Computed values

ordered MoS0.5Se1.5, 2D sheet, +3% uniaxial strain along a shortest lattice vector by PBEsol (remark: doubtful) → IP 5.38 eV
orthorhombic Rb2VPAs [Immm, no. 71], at 4.5 GPa by PBEsol → atomic volume 24.1 Å³/atom
α-bismuth(III) selenide, +2% biaxial strain in the (0001) plane by PBE+D3(BJ) → E_strained − E_unstrained 5.547 meV atom⁻¹, avg. in-plane stress (+ = tension) 1.557 GPa
cubic ordered Mg0.75Cd0.25O [Pm-3m, no. 221], +2% biaxial strain in the (001) plane, other dimensions held by PBEsol → CBM effective mass 0.24 m0
hexagonal MoReSe4 [P-6m2, no. 187] by r2SCAN (remark: doubtful: it includes the strain energy of another functional's geometry) → heat of formation -0.41 eV/atom
tetragonal Co3Pt2Cu3 [P4mm, no. 99], -2% biaxial strain in the (001) plane by PBEsol → magnetization M 0.70 μ_B/atom
monoclinic HfPtTe4 [P2/m, no. 10] by LDA (remark: doubtful: it includes the strain energy of another functional's geometry) → heat of formation -0.47 eV/atom
tetragonal CaAl2ZrO6 [I-42m, no. 121], at 5 GPa by PBEsol → cell length a 5.087 Å, c-axis lattice parameter 7.353 Å, ρ_calc 4.908 g/cm³, average nearest-neighbor distance ⟨d_NN⟩ 1.936 Å